## H at the Σ13 (510)[001] symmetric tilt grain boundary in bcc Mo, one solute per 0.76 nm² of boundary area
DFT (r2SCAN) results
remark: this method missed its lab check
solute binding energy at the most stable site relative to an interstitial site in bulk Mo, negative if bound: -1.00 eV